Computed values

crystal; space group; case; method; remark; result
molybdenum silicide MoSi2; I4/mmm, No. 139; bound B–vacancy pair, with the vacancy on the Si site,, B with 5 Si and 5 Mo neighbors; r2SCAN meta-GGA; not checked against measurements; "interstitial B–vacancy binding energy without zero-point correction (positive = attractive) 2.82 eV; vacancy trapping energy of interstitial boron with zero-point correction (positive when trapping is favorable) 2.88 eV"
Ti2CN; I41/amd, No. 141; bound B–vacancy pair, with the vacancy on the C site,, B adjacent to 6 Ti; r2SCAN+rVV10 on rescaled r2SCAN geometries; "not checked against measurements; the lone vacancy reconstructs, with one N atom moved from its own site to a site of C"; "interstitial B–vacancy binding energy without zero-point correction (positive = attractive) 4.08 eV; energy released when the vacancy captures an interstitial B atom (positive if exothermic, with r²SCAN zero-point correction) 4.10 eV"
Sc-Al compound ScAl; Pm-3m, No. 221; bound B–vacancy pair, with the vacancy on the Sc site,, B with 4 Al and 3 Sc neighbors; r2SCAN meta-GGA; "not checked against measurements; a site further from the vacancy may bind it more"; "interstitial B–vacancy binding energy without zero-point correction (positive = attractive) -0.44 eV; vacancy trapping energy of interstitial boron with zero-point correction (positive when trapping is favorable) -0.38 eV"
tantalum nitride TaN; P-62m, No. 189; bound B–vacancy pair, with the vacancy on the Ta site,, minimum-energy V_Ta site, B neighbors: 2 N; r2SCAN meta-GGA; "not checked against measurements; includes the vacancy's move to another kind of site"; "interstitial B–vacancy binding energy without zero-point correction (positive = attractive) 2.31 eV; vacancy trapping energy of interstitial boron with zero-point correction (positive when trapping is favorable) 2.33 eV"
Ni-Al compound Ni2Al3; P-3m1, No. 164; bound B–vacancy pair, with the vacancy on the Ni site,, B with 8 Al and 3 Ni neighbors; r2SCAN+rVV10 on rescaled r2SCAN geometries; "not checked against measurements; the lowest interstitial has a host atom off its site, which may take a high barrier to reach; in the undisturbed crystal it would dissolve less, bind to vacancies more strongly and perhaps move faster"; "interstitial B–vacancy binding energy without zero-point correction (positive = attractive) 1.32 eV; energy released when the vacancy captures an interstitial B atom (positive if exothermic, with r²SCAN zero-point correction) 1.32 eV"
Ta2N; P-31m; B trapped at a vacancy of Ta, B next to 5 Ta and 2 N; PBEsol on rescaled r2SCAN geometries; "not checked against measurements; the lowest interstitial has a host atom off its site, which may take a high barrier to reach; in the undisturbed crystal it would dissolve less, bind to vacancies more strongly and perhaps move faster; a site further from the vacancy may bind it more"; "interstitial B–vacancy binding energy without zero-point correction (positive = attractive) 0.05 eV; energy released when the vacancy captures an interstitial B atom (positive if exothermic, with r²SCAN zero-point correction) 0.07 eV"